ScPdCu2Ni2 (Imm2) by HSEsol => density of states N(E) averaged over approximately E_F ± 0.4 eV 0.362 states/eV per atom, largest normal-mode wavenumber at the simulation cell's Brillouin-zone center 366.8 cm^-1, enthalpy of mixing ΔH_mix from the F-43m end members ScPdNi4 and ScPdCu4 -25.78 meV atom⁻¹
Zn4CuGaAs (P4/mmm) by PBEsol => density of states N(E) averaged over approximately E_F ± 0.2 eV 0.317 states/eV per atom
CaIrRuGe2 (I-4m2) by vdW-DF3-opt1 => E_f -0.63 eV atom⁻¹
magnesium selenate (Pmn21) by r2SCAN => frequency of the lowest Γ-point optical mode (negative values denote imaginary frequencies) 124.5 cm^-1, κ_l,avg (300 K) 5.193 W/m-K, κ_l,avg (300 K, no isotope scattering) 5.250 W/m-K